Computed values

We ran r2SCAN+D3(BJ) on an O_N center (next to 3 Hf and 3 Nb) in hexagonal ordered Hf₀.₇₅Zr₀.₂₅NbN₂ [P-6m2] (1 in 16) and found that its D(E) averaged from about 0.4 eV below to about 0.4 eV above EF is 0.345 states/eV per atom.
When cubic WAu₃ [Fm-3m] is calculated with RPBE (remark: doubtful), the D(E) averaged from about 0.4 eV below to about 0.4 eV above EF is 0.906 states/eV per atom.
We ran RPBE on a sheet of TiCl3 and found that its D(E) averaged from about 0.4 eV below to about 0.4 eV above EF is 0.687 states/eV per atom, its degree of spin polarisation around EF is 99.35 % and its largest single-site spin moment (m_max) is 1.083 μ_B.
We ran DFT-PBE on a Bi_Pb center in trigonal Ag₅Pb₂O₆ [P-31m] (1 in 4) and found that its D(E) averaged from about 0.4 eV below to about 0.4 eV above EF is 0.079 states/eV per atom.
When HfZr3N4 [Imm2] is calculated with r2SCAN+rVV10, the D(E) averaged from about 0.4 eV below to about 0.4 eV above EF is 0.249 states/eV per atom.
We ran DFT-r2SCAN on cubic Pt₃Au [Pm-3m] and found that its D(E) averaged from about 0.4 eV below to about 0.4 eV above EF is 0.985 states/eV per atom, its Voigt–Reuss–Hill shear modulus is 54.45 GPa, its Young's modulus (Voigt–Reuss–Hill average) is 151.9 GPa, its ν_VRH is 0.395, its polycrystalline P-wave velocity is 3.904 km/s and its vt (polycrystal) is 1.630 km/s.
When trigonal Sn₃Ge₂Si [P3m1] is calculated with DFT-PBEsol, the D(E) averaged from about 0.4 eV below to about 0.4 eV above EF is 0.060 states/eV per atom.
When Ti substituting for Nb (next to 6 P) in TaNbAsP [Pmm2] (25% Ti) is calculated with DFT-PBE (remark: doubtful), the D(E) averaged from about 0.4 eV below to about 0.4 eV above EF is 0.326 states/eV per atom.